First-principles data

- GeHfTa (space group P4/nmm): DFT-HSE06 density of states within about 0.2 eV of the Fermi level 0.295 states/eV per atom
- (11$\bar{2}$0)-oriented AgF$_2$H surface (space group R$\bar{3}$m), film thickness 5.5 Å: DFT-r2SCAN ionization potential 6.03 eV
- (010)-oriented Hf$_2$N$_6$Sc$_3$Zr surface (space group C2/m), film thickness 14.3 Å: DFT-r2SCAN surface energy 3.15 J/m²
- Pb$_3$S$_4$Zn (space group Pm$\bar{3}$m): DFT-HSE06 (remark: doubtful: it includes the strain energy of another functional's geometry) energy of mixing from PbS and ZnS in the Fm-3m structure 149.8 meV/atom
- O$_4$Ra$_2$Zr (space group I4/mmm): TASK hole mass (harmonic mean over directions) 1.367 m_e
- Ti4CuBi2 (space group I4/mcm), (100) surface, 10.5 Å film: DFT-r2SCAN density of states within about 0.2 eV of the Fermi level 1.204 states/eV per atom
- (100)-oriented Al$_2$B$_2$Co$_3$ surface (space group Cmmm), film thickness 4.4 Å: DFT-PBEsol mean distance to the nearest neighbour 2.090 Å, shortest distance between two atoms 1.785 Å
- Mn2RuC6N6 (space group P-31m), neutral Ru-on-Mn antisite, 30-atom cell: evGW0@r²SCAN calculated widest gap near the Fermi level 3.368 eV, calculated gap between filled and empty levels 3.368 eV
- (10$\bar{1}$0)-oriented Au$_3$Ca$_2$Zn$_6$ surface (space group P$\bar{6}$2m), film thickness 19.8 Å: DFT-PBEsol surface energy 1.02 J/m²
- Ge$_2$Rh$_3$ (space group P$\bar{3}$m1), neutral H interstitial defect, 30-atom cell, Ge-rich growth conditions: DFT-r2SCAN (remark: doubtful) defect formation energy 0.50 eV
- LaIrSbO6 (space group P312): DFT-r2SCAN lattice constant a 5.295 Å, lattice constant c 5.173 Å
- (101)-oriented Bi$_2$Ga$_2$Sn surface (space group I4/mmm), film thickness 3.7 Å: DFT-PBEsol mean distance to the nearest neighbour 2.971 Å, distance between the film's outermost nuclei 2.752 Å, shortest distance between two atoms 2.928 Å
- Al$_4$SSeSi$_2$ (space group I$\bar{4}$): DFT-PBEsol mean electronic relative permittivity 10.46, long-wavelength refractive index (mean over directions) 3.234
- Hf3TiNi4Si4 (space group P-43m): DFT-PBEsol energy of formation -0.84 eV per atom
- Al$_2$FeLiO$_6$ (space group C2/m): DFT-HSE06 (remark: not the ground state) lattice constant a 4.825 Å, lattice constant b 8.382 Å, lattice constant c 5.448 Å
- (100)-oriented ruthenium monoboride surface (space group Immm), film thickness 5.8 Å: MACE-MPA-0 (machine-learned potential) surface energy 2.53 J/m²
- (001)-oriented tetragonal barium tungstate surface, film thickness 9.4 Å: HSE06@PBE calculated band gap 6.33 eV
- (110)-oriented Br$_2$Cs surface (space group I4/mmm), film thickness 13.8 Å: MS2 electron affinity 3.13 eV
- Ca4Cu3Zn (space group Pmm2), neutral C interstitial, 32-atom cell: HSEsol density of states within about 0.4 eV of the Fermi level 0.454 states/eV per atom
- Fe$_2$Ir$_5$Ni$_2$, (001)-oriented film, ≈11-Å-thick layer with the outermost Fe substituted by Cu, indices in the ordered crystal's lattice basis: DFT-HSE06 (remark: doubtful) work function 4.87 eV
- (001)-oriented LiNa$_3$O$_5$W surface (space group P$\bar{1}$), film thickness 14.1 Å: DFT-HSE06 surface energy 0.51 J/m²
- Al$_4$PtRu$_3$ (space group R$\bar{3}$m), neutral Al antisite on the Ru site (14-fold site), 32-atom simulation cell, with respect to the elemental phases: DFT-r2SCAN defect formation energy 0.81 eV
- InS$_2$Sc (space group P6$_3$/mmc), Te on the S site, substitution level 1/16: vdW-DF3-opt1 (remark: doubtful: it includes the strain energy of another functional's geometry) substitution energy 1.56 eV
- Al$_3$As$_2$GaSb$_2$ (space group Cm): DFT (LDA) hole mass (harmonic mean over directions) 0.165 m_e, shear modulus (Hill average) 37.26 GPa, Young's modulus (Hill average) 93.56 GPa, Poisson's ratio (Hill average) 0.256, Vickers hardness (empirical estimate) 5.626 GPa, longitudinal speed of sound in a polycrystal 5.029 km/s
- Au$_2$BiIn$_2$Sb (space group P$\bar{4}$m2), Sn on the In site (site 1 of 2), dopant: Sn, 25%: DFT-r2SCAN lattice constant a 4.822 Å, lattice constant c 6.703 Å, mean distance from the doped site to its 4 nearest neighbours 2.854 Å, change in volume per atom 0.780 %
- scandium oxyiodide, Br on the I site (2-fold site) in a sheet, dopant: Br, 12.5%: optB88-vdW (remark: doubtful) electron affinity 4.13 eV
- AsF$_6$H$_2$LiO (space group Imma), neutral F vacancy (site 1 of 2), 44 atoms/cell: DFT-HSE06 (remark: doubtful) calculated widest gap near the Fermi level 2.642 eV
- (101)-oriented tricalcium aluminate surface (space group I4/mmm), film thickness 10.8 Å: DFT-r2SCAN calculated band gap 3.30 eV
- (10$\bar{1}$1)-oriented Sn$_4$Ti$_7$ surface (space group R$\bar{3}$m), film thickness 14.3 Å: r²SCAN+D3(BJ)-ATM work function 3.78 eV
- Mo$_3$Se$_6$TaTe$_2$ (space group P1), neutral Se vacancy (site 5 of 6), 24 atoms/cell: HSE12s density of states within about 0.4 eV of the Fermi level 0.088 states/eV per atom
- (010)-oriented Ga$_2$Ni$_4$SrY$_2$ surface (space group C2/m), film thickness 8.1 Å: DFT-r2SCAN surface energy 1.40 J/m²
- ScRh4 (space group C2/m), Lu substituting for Sc, 1 in 6: DFT-r2SCAN lattice constant a 8.682 Å, lattice constant b 3.927 Å, lattice constant c 6.142 Å, mean distance from the doped site to its 12 nearest neighbours 2.807 Å, change in volume per atom 0.858 %